compound	theory	ΔZPE_ads [eV]	work function change upon adsorption at one adsorbate per 1.23 nm² [eV]	upper end of the adsorbate's harmonic vibrational spectrum [cm-1]
AlI adsorbed on the Al/Cu-terminated (001) surface of η2-CuAl, indexed with b < c < a	rev-vdW-DF2	0.03	0.24	272